Q: What does PBE give for the (100) surface of In3Ga2AlP6 (space group C2) (12.0 Å film)?
A: The ionisation energy is 5.30 eV.

Q: What does PBE give for the (10-10) surface of trigonal Li3Al2GaO6 (space group P31m) (9.3 Å slab)?
A: The ionisation energy is 5.89 eV.

Task: estimate the MS2 result for a 2D sheet of monoclinic Sn3GeS8 (space group P2/m) (2-layer).
Answer: ionisation energy 6.88 eV

Task: estimate the LDA result for a 2D sheet of monoclinic HPbOCl (space group C2/m) (2-layer).
Answer: ionisation energy 6.20 eV

Q: What does PBE+D3 give for a sheet of BiSbTe3 (space group P21/m) (2 layers)?
A: The ionisation energy is 4.86 eV.

Q: What does PBEsol give for a (101)-cut slab of RbInTe2 (roughly 8 angstroms thick)?
A: The ionisation energy is 4.62 eV.

Task: estimate the r2SCAN result for the (11-20) surface of rhombohedral Hg2Zn3S5 (space group R3m) (5.9 Å slab).
Answer: ionisation energy 6.23 eV

Q: What does HSE06@PBE give for the (110) surface of B2 KCl (space group Pm-3m) (13.6 Å film)?
A: The ionisation energy is 6.58 eV.
Experimentally, KCl (phase not stated) has an ionisation energy of 8.6 eV (valence band below vacuum level, electron absorption).

Task: estimate the PBEsol result for the (11-20) surface of rhombohedral Cd2SeTe (space group R3m) (4.5 Å slab).
Answer: ionisation energy 5.55 eV

Q: What does HSE06@PBE give for a sheet of InGaS2 (space group R3m) (4 layers) (remark: doubtful)?
A: The ionisation energy is 5.55 eV.

Q: What does PBEsol give for the (100) surface of stishovite (SiO2) (space group P42/mnm) (4.2 Å film)?
A: The ionisation energy is 8.90 eV.
Experimentally, SiO2 (amorphous) has an ionisation energy of 9.4 eV.

Q: What does r2SCAN give for the (010) surface of baddeleyite-type NbNO (space group P21/c) (7.5 Å slab)?
A: The ionisation energy is 3.14 eV.

Q: What does r2SCAN give for the (001) surface of gamma-LiAlO2 (9.4 Å slab)?
A: The ionisation energy is 6.62 eV.

Q: What does rVV10 give for a 2D sheet of 2H-SnS2 (2-layer)?
A: The ionisation energy is 6.88 eV.
In the lab, SnS2 (P-3m1) shows an ionisation energy of 6.44 eV (single crystal, 300 K, slight surface contamination, possible band bending, XPS).

Task: estimate the HSE06 result for the (110) surface of NaCl-type BaTe (19.7 Å slab).
Answer: ionisation energy 4.41 eV
Measurements on BaTe (cubic, Fm-3m) find an ionisation energy of 4.8 eV (298 K, photoelectric threshold).

Q: What does PBEsol give for the (11-20) surface of trigonal BaAg2S2 (space group P-3m1) (8.6 Å slab)?
A: The ionisation energy is 4.05 eV.

Q: What does r2SCAN give for the (010) surface of monoclinic PbZnO2 (space group P21/m) (9.2 Å slab) (remark: doubtful: the cells may differ in a second way, such as a distortion that only some of them made, so their differences needn't come from the stated change)?
A: The ionisation energy is 5.45 eV.

Task: estimate the PBEsol result for the neutral V_Pt defect in a sheet of PtS2 (in-plane strain ε_xx = ε_yy = +2%, 36 atoms per cell).
Answer: ionisation energy 5.59 eV

Task: estimate the PBE result for the (11-20) surface of trigonal MgZnO2 (space group P3m1) (9.9 Å slab).
Answer: ionisation energy 5.76 eV

Task: estimate the PBE result for the (100) surface of tetragonal Al2GaAs3 (space group I-4m2) (4.0 Å slab).
Answer: ionisation energy 5.50 eV

Task: estimate the optB86b-vdW result for a 2D sheet of monoclinic WSSe (space group Pm) (number of layers: 1) (remark: doubtful).
Answer: ionisation energy 5.23 eV

Task: estimate the rev-vdW-DF2 result for a 2D sheet of alpha-MoO3 (space group Pnma) (2-layer).
Answer: ionisation energy 8.67 eV
When MoO3 (Pnma) is measured, the ionisation energy is 9.5 eV.

Q: What does r2SCAN give for the (111) surface of alpha-Li2O (10.6 Å slab)?
A: The ionisation energy is 4.13 eV.

Q: What does PBE give for the (0001) surface of InGaO3 (space group R-3) (14.3 Å film)?
A: The ionisation energy is 6.11 eV.